With r²SCAN+rVV10, we obtain for the reaction PH3(g) + H* → PH2* + H2(g) (exchange with a surface group; the two bonds swap partners) at a surface Si atom on H-covered Si(001)-2×1, strained by −1.5% in its plane (2.29 nm² cell) a zero-point vibrational energy (ZPVE) correction to the barrier height, measured from the adsorbed state of -0.09 eV, a ZPE correction to the transition state energy, referenced to the separated reactants of -0.05 eV, a ΔE_ZPE of adsorption, prior to reaction of 0.05 eV and a change in zero-point energy from the separated reactants to the separated products of -0.10 eV. Calculations on the etch step (*O)2(*S)SiF + HCl(g) → (*O)2SiClF + *SH (HCl breaking the Si-S back bond; S in place of one of the site's O neighbours) on SiO2(101) surface in the α-cristobalite phase with a silanol number of 4.9 OH/nm² (single silanols) (simulation cell of 1.63 nm²) with r²SCAN+rVV10 yield a ZPE correction to Ea (adsorbed state → TS) of 0.00 eV, a zero-point energy correction to the TS energy with respect to the isolated reactants of 0.03 eV, a ΔZPE_ads (before reaction) of 0.03 eV and a zero-point vibrational energy (ZPVE) contribution to the reaction energy from isolated reactants to product of 0.08 eV.